Calculated properties

[TASK] N on O's site with added F near the interface of amorphous SiO2 on amorphous InGaZnO4 (model 2), 6.4 Å into the amorphous InGaZnO4 from interface 1 (remark: one site in one model; a metastable level in HSE06; includes a wider rearrangement of the stack; the same calculation in HSE06 missed its lab check): ε(+1/0) − E_VBM, a-InGaZnO₄ = 1.06 eV